| formula | symmetry | method | result |
|---|---|---|---|
| Ba2YF7 | C2/c | r2SCAN | electron effective mass at 13° from the normal to the bc plane 0.59 m_0; me* along b 0.96 m_0; electron effective mass me* at 13° from c 1.1 m_0 |
| tetragonal Ni5SnTe2 | I4/mmm, #139 | r2SCAN+rVV10 | worst-axis ρ0λ 172 ×10⁻¹⁶ Ω m² |